Simulation summary

Calculations on ZrCs2Br3Cl3 [P1] with GGA-PBEsol yield a bulk modulus of 11 GPa.

Calculations on ordered Si0.5Ge0.5 [P3m1] (at 1.5 GPa) with B3LYP yield a theoretical smallest direct gap of 1.797 eV.